Calculated properties

1. M-phase (P21/c) ZrO2 (100) film with 5 layers of metal ions and vacuum on both sides, bare surfaces: one-shot HSE06 on r2SCAN+rVV10 orbitals and geometries (remark: not checked against measurements; the k-mesh can miss a band edge) ionisation potential referenced to the higher of the two faces' vacuum levels 8.22 eV, E_vac − E_VBM at the surface with the lower E_vac 7.95 eV, electron affinity referenced to the higher of the slab's two vacuum levels 3.07 eV, electron affinity χ at the face with the lower vacuum level 2.81 eV, calculated bandgap (counting any surface states) 5.1 eV
2. free-standing (011) slab of polar orthorhombic (Pca21) HfO2 with 8 cation layers, polarization along c, NH substituted for O on both surfaces, 3 per surface per 37 Å² cell: HSE06 on r2SCAN+rVV10 geometries (remark: not checked against measurements; sensitive to the arrangement of H; the k-mesh can miss a band edge) ionization energy at the positive polar face 4.33 eV, ionization energy (IE) at the face with negative polarization charge 5.71 eV, depth of the conduction band minimum below the vacuum level of the positive polar face 0.86 eV, χ (P⁻ surface) 2.25 eV, calculated bandgap (counting any surface states) 3.5 eV
3. a free-standing (001) film of 8 cation layers cut from polar orthorhombic (Pca21) Hf0.5Zr0.5O2, polar axis c, Hf and Zr in alternate planes, with 1 × (F⁻ added on the positive face and O replaced by F on the negative face) per 26 Å² cell: HSE06 on r2SCAN+rVV10 geometries (remark: not checked against measurements; the k-mesh can miss a band edge) ionization energy at the positive polar face 7.41 eV, ionization energy (IE) at the face with negative polarization charge 8.10 eV, depth of the conduction band minimum below the vacuum level of the positive polar face 2.27 eV, χ (P⁻ surface) 2.96 eV, calculated bandgap (counting any surface states) 5.1 eV